| Formula | Space group | System | Theory | Result |
|---|---|---|---|---|
| Cu3Se4 | C2/m | - | r²SCAN | worst-axis ρ0λ 29.8 ×10⁻¹⁶ Ω m² |
| K3Ca2SnCl9 | P-3m1 | - | r2SCAN+rVV10 | distance to the convex hull 92 meV/atom; atomization energy per atom 3.72 eV atom⁻¹; ρ_calc 2.24 g/cm3; formation enthalpy with spin-orbit coupling -2.218 eV atom⁻¹ |
| ZrZnGa | Pnma | - | r²SCAN | Bader partial charge averaged over Zr sites 1.34 e; Bader partial charge averaged over Zn sites -0.51 e; Bader partial charge averaged over Ga sites -0.83 e |
| K3SbS3 | P213 | 121Sb Mössbauer spectrum | r2SCAN+rVV10 | Sb isomer shift δ (vs. InSb) -2.33 mm/s; e²qQ for Sb 11.62 mm/s; principal EFG component Vzz at the Sb site -26.5 ×10²¹ V/m²; (Vxx − Vyy)/Vzz at the Sb site 0.00 |